- rhombohedral LuFrS2 in #166: DFT (PBEsol) bulk modulus 48 GPa
- tetragonal Al2CoTa in #123, (1 1 0)-oriented surface, d_slab = 10.0 Å: DFT (r2SCAN) mean distance to the nearest neighbour 2.526 Å, distance between the film's outermost nuclei 8.107 Å, shortest distance between two atoms 2.427 Å
- trigonal Cu2ThP2 in #164, (11-20)-oriented surface, d_slab = 5.9 Å: HSE12s (remark: doubtful: it includes the strain energy of another functional's geometry) surface energy 1.18 J/m2
- monoclinic Hg7Ag2P8Br6 in #12, Zn(Ag), substituted fraction x = 1/4: r²SCAN+SOC calculated widest gap near the Fermi level 0.803 eV, calculated gap between filled and empty levels 0.000 eV
- monoclinic AlTe in #12, 2D form, number of layers: 2: HSE06@PBE calculated band gap 2.33 eV
- cubic ZnNiHfMg in #216, (1 1 0)-oriented surface, d_slab = 6.7 Å: r²SCAN+rVV10 work function 4.17 eV
- ZrNi4Cu in F-43m, neutral Cu-on-Zr antisite, 24-atom cell: DFT (r2SCAN) density of states within about 0.4 eV of the Fermi level 0.880 states/eV per atom
- orthorhombic Sr2GeO4 in #40, Y(Sr) (15-fold site), substituted fraction x = 1/8: DFT (r2SCAN) net spin moment of the cell 1 μB, largest spin moment on one atom 0.193 μB
- tetragonal ZnW2Ti3 in #123, (1 1 0)-oriented surface, d_slab = 9.0 Å: rev-vdW-DF2 work function 4.86 eV
- Sc2InAlN4 in P4mm: hybrid DFT (HSE06) volume 11.0 Å³/atom
- tetragonal RhV in #123: HISS density of states within about 0.4 eV of the Fermi level 0.763 states/eV per atom
- NbRhAu in I4mm, (110) surface, 11.9 Å film: hybrid DFT (HSE06) (remark: doubtful: it includes the strain energy of another functional's geometry) surface energy 1.64 J/m2
- hexagonal VSe2 in #187, 2D form, number of layers: 3: rVV10 net moment 0.32 μB/atom
- tetragonal Ag2RhZr in #139, (1 0 0)-oriented surface, d_slab = 7.6 Å: SG4 density of states within about 0.2 eV of the Fermi level 0.533 states/eV per atom
- In2AlP3 in C2: WC calculated widest gap near the Fermi level 1.217 eV, calculated gap between filled and empty levels 1.217 eV
- monoclinic ordered In0.75Al0.125Ga0.125As0.25Sb0.75 in #8: N12 volume 31.6 Å³/atom
- hexagonal ScLuMgB6 in #187: TM density of states within about 0.4 eV of the Fermi level 0.249 states/eV per atom, energy of mixing from MgSc2B6 and MgLu2B6 in the P6/mmm structure 4.780 meV/atom
- rhombohedral YbCsCl3 in #166, Ba(Cs), substituted fraction x = 1/7: PET-OMat-S (machine-learned potential) substitution energy 1.35 eV
- TaIr8 in I4/mmm, (100) surface, 8.2 Å film: MS-PBEl (remark: doubtful: it includes the strain energy of another functional's geometry) surface energy 3.33 J/m2
- trigonal Mo2FeKO8 in #164: HSE12 largest spin moment on one atom 4.271 μB
- Mg2Sc3Ni2, (110) film, about 11 Å thick (on the ordered crystal's own axes), with Cd for the outermost Mg: HSEsol calculated band gap 0.00 eV
- Hg2CuTi-type CoMn2Ge, (1 1 0)-oriented surface, d_slab = 4.0 Å: DFT (r2SCAN) work function 4.20 eV
- orthorhombic VTi5C3 in #65: DFT (r2SCAN) lattice constant a 7.111 Å, lattice constant b 20.85 Å, lattice constant c 3.095 Å
- tetragonal Ir2YP2 in #129, (1 0 0)-oriented surface, d_slab = 8.2 Å: hybrid DFT (HSE06) (remark: doubtful: it includes the strain energy of another functional's geometry) surface energy 1.38 J/m2
- orthorhombic Hg3STe2 in #36, (1 0 0)-oriented surface, d_slab = 13.4 Å: hybrid DFT (HSE06) calculated smallest direct gap 1.135 eV
- tetragonal Ir5TiMg2B2 in #127, Pt(Ir) (4-fold site), substituted fraction x = 1/20: r²SCAN+SOC (remark: doubtful: it includes the strain energy of another functional's geometry) substitution energy 0.14 eV
- triclinic Al2HgTe2Se2 in #1: DFT (PBEsol) volume 28.5 Å³/atom
- monoclinic ordered MoS1.75Te0.25 in #8, neutral Te(S) (site 5 of 7), 24-atom host supercell, chemical potentials taken from the elemental phases: MS-B86bl (remark: doubtful: it includes the strain energy of another functional's geometry) defect formation energy 0.93 eV
- TlGaF6 in R-3, Hg substituting for Tl, 1 in 4: hybrid DFT (HSE06) calculated widest gap near the Fermi level 3.400 eV, calculated gap between filled and empty levels 0.000 eV, net spin moment of the cell 1 μB, largest spin moment on one atom 0.317 μB
- rhombohedral Sn6AuCo in #148, Pd(Au), substituted fraction x = 1/4: DFT (PBEsol) density of states within about 0.4 eV of the Fermi level 0.548 states/eV per atom
- D022 Al3V in #139, Mn(Al) (site 1 of 2), dopant: Mn, 16.7%: PBEsol+SOC density of states within about 0.4 eV of the Fermi level 0.799 states/eV per atom, net spin moment of the cell 3.583 μB, largest spin moment on one atom 2.906 μB, largest orbital moment on one atom, in size 0.021 μB
- tetragonal AgNiSc2 in #123, (1 1 0)-oriented surface, d_slab = 4.5 Å: PET-OMat-S (machine-learned potential) surface energy 1.01 J/m2